Calculated properties

PBEsol predicts that Fe<sub>3</sub>GaIn<sub>2</sub> (space group P4/mmm) has an enthalpy of formation of 0.15 eV/atom.

HSE06 predicts that CaVNO2 (space group I4/mcm) (on the lattice of CaTaNO2) (remark: doubtful) has a calculated E<sub>g</sub>^dir of 0.517 eV.